Computed values

CoRbSe$_{2}$ [I$\bar{4}$m2, #119] | DFT (PBEsol) (remark: doubtful) | average electron speed at the Fermi level 3.062 10⁵ m/s
Zr2MgAl [Cmmm] | r2SCAN meta-GGA (remark: doubtful) | average electron speed at the Fermi level 3.190 10⁵ m/s
zirconium monosulfide (ZrS) [P4/nmm, #129], +0.8% (110) biaxial strain | DFT (PBEsol) (remark: doubtful) | average electron speed at the Fermi level 4.966 10⁵ m/s
PbRu [Pm$\bar{3}$m, #221] | DFT-LDA | average electron speed at the Fermi level 4.616 10⁵ m/s
hcp cobalt metal | r2SCAN meta-GGA (remark: doubtful) | average electron speed at the Fermi level 3.616 10⁵ m/s
Cd2AgZn [P4mm], on the lattice of Au2AgZn | HISS (remark: doubtful) | average electron speed at the Fermi level 16.50 10⁵ m/s
AgLa2Y [I-4m2] | mBEEF | average electron speed at the Fermi level 2.578 10⁵ m/s
germanium ditelluride (GeTe$_{2}$) [P$\bar{3}$m1, #164] | rVV10 (remark: doubtful) | average electron speed at the Fermi level 9.223 10⁵ m/s
L12 Pd$_{3}$Ti [Pm$\bar{3}$m, #221], +0.75% (111) biaxial strain | HISS | average electron speed at the Fermi level 3.259 10⁵ m/s | E(ε) − E(0) 2.015 meV/atom | average in-plane stress (tensile positive) 2.857 GPa
Al$_{2}$CuRu [R3m, #160] | optB86b-vdW (remark: doubtful) | average electron speed at the Fermi level 4.914 10⁵ m/s
MgAg2Sn [P4/mmm] | PBEsol+SOC (remark: doubtful) | average electron speed at the Fermi level 10.15 10⁵ m/s
L12 lanthanum tristannide [Pm$\bar{3}$m, #221] | r2SCAN meta-GGA | average electron speed at the Fermi level 6.541 10⁵ m/s | Drude plasma energy ħω_p averaged over directions 7.190 eV | orientation-averaged ρλ product 9.549 10⁻¹⁶ Ω m²
MoRh$_{2}$W [Pmmm, #47] | LAK (remark: doubtful) | average electron speed at the Fermi level 6.067 10⁵ m/s
AuCu$_{2}$Zn [Pmmm, #47] | MN15-L | average electron speed at the Fermi level 10.41 10⁵ m/s
Au$_{2}$MgSr [P4/mmm, #123] | r2SCAN+SOC (remark: doubtful) | average electron speed at the Fermi level 6.678 10⁵ m/s
BaCuIrNi [R3m, #160], -0.8% (0001) biaxial strain | r2SCAN meta-GGA (remark: doubtful) | average electron speed at the Fermi level 3.180 10⁵ m/s